DFT results

compound & system & functional & remark & result \\
\hline
unfunctionalized (0001) face of hexagonal La$_2$O$_3$ & C atom (bonded to 3 H and Si; one of 2 alike) of intact adsorbed SiMe2(NMe2)2, coverage 0.83 per nm² & PBEsol ΔSCF on r2SCAN+rVV10 geometries & its lab check passed, but had no case like this; a little less sure, as it converged slowly & C 1s binding energy (referenced to the vacuum level of the adsorbate-free surface, calibrated to one measured line) 288.22 eV \\
B4 zinc monoxide & silver-gallium pair (AgZn–GaZn), charge +1, spin 1/2, about C1 symmetry, nucleus: Zn with 4 O at 1.96 to 1.99 Å, 3.08 Å from the atom with the most spin & DD-PBE0 on HSE06 geometries & - & zinc-67 nuclear quadrupole coupling constant (NQCC) 7.07 MHz; Voronoi spin population of the atom 0.004 electrons \\
dissociation of [Ce(C$_3$H$_2$O$_4$)$_2$(H$_2$O)$_4$]⁻ in water into [Ce(C$_3$H$_2$O$_4$)$_2$(OH)(H$_2$O)$_2$]²⁻, H$_2$O and H⁺ & ligand, in any protonation state: malonate & PBE0-D3(BJ)/SMD//B3LYP-D4 with 12 explicit outer waters & the same calculation in ωB97M-V/SMD missed its lab check; the method's mean absolute error on like measurements is 2.2 log units & acid dissociation exponent at 25 °C 10.4 \\
initially bare 4H-SiC(11-20), after adsorbing 1.9 Br per nm² & 1.07 nm² cell & r2SCAN+rVV10 & from a provisional projection & average ICOHP of the Br-C bonds for added Br coordinated to 1 C -6.02 eV; mean ICOBI per Br–C bond, added Br with 1 C neighbours 0.92 \\